First-principles data

[r2SCAN] amorphous In-Ga mixed oxide with a molar In-to-Ga ratio of 3:1, In atom (bonded to 5 O; 3.89 Å from the defect) at interstitial H (charge -1; as a hydroxyl; nearest metals Ga at 2.3 Å, In at 2.4 Å, Ga at 2.6 Å, In at 2.6 Å and In at 3.4 Å) (remark: not checked against measurements; a learned potential made the glass; it may ionize in a larger cell; metals trap two of the electrons, and in HSE06 such forms are almost never as stable as charge +1; without the cell's charged background, about 0.2 eV higher per unit of positive charge; with the core hole its sign may differ): initial-state In 1s core-level binding energy shift relative to the In average in the defect-free film = 0.24 eV, initial-state In 1s core-level shift (CLS) from the same atom's binding energy in the pristine structure = -0.12 eV
[r2SCAN] amorphous 3:1:1 indium-gallium-zinc oxide, In atom (bonded to 6 O; 3.58 Å from the defect) at interstitial H (charge -1; as H on metal; nearest metals In at 1.9 Å, In at 1.9 Å, Ga at 3.2 Å, Ga at 3.3 Å and Ga at 3.3 Å) (remark: not checked against measurements; a learned potential made the glass; usually not the lowest form at this charge; without the cell's charged background, about 0.2 eV higher per unit of positive charge; with the core hole its sign may differ): initial-state In 1s core-level binding energy shift relative to the In average in the defect-free film = -0.34 eV, initial-state In 1s core-level shift (CLS) from the same atom's binding energy in the pristine structure = -0.11 eV
[r2SCAN] amorphous In-Ga-Zn oxide (In:Ga:Zn = 2:3:1), In atom (bonded to 5 O; to 6 O without the defect; 2.78 Å from the defect) at an O vacancy holding one H (charge -1; as H on metal; the missing O was bonded to 1 In, 2 Ga and 1 Zn; nearest metals Ga at 1.6 Å, Ga at 1.8 Å, Zn at 2.5 Å, In at 2.8 Å and Ga at 3.3 Å) (remark: not checked against measurements; a learned potential made the glass; metals trap two of the electrons, and in HSE06 such forms are almost never as stable as charge +1; without the cell's charged background, about 0.2 eV higher per unit of positive charge; with the core hole its sign may differ): initial-state In 1s core-level binding energy shift relative to the In average in the defect-free film = 0.19 eV, initial-state In 1s core-level shift (CLS) from the same atom's binding energy in the pristine structure = -0.04 eV
[r2SCAN] amorphous 10:1:1 indium-gallium-zinc oxide, In atom (bonded to 6 O; 3.72 Å from the defect) at an O vacancy holding two H (charge +2; as one H on metal and a hydroxyl; the missing O was bonded to 2 Ga and 1 Zn; nearest metals Ga at 1.8 Å, Zn at 1.9 Å, Ga at 2.8 Å, Ga at 3.2 Å and In at 3.5 Å) (remark: not checked against measurements; a learned potential made the glass; without the cell's charged background, about 0.2 eV higher per unit of positive charge; with the core hole its sign may differ): initial-state In 1s core-level binding energy shift relative to the In average in the defect-free film = -0.07 eV, initial-state In 1s core-level shift (CLS) from the same atom's binding energy in the pristine structure = 0.17 eV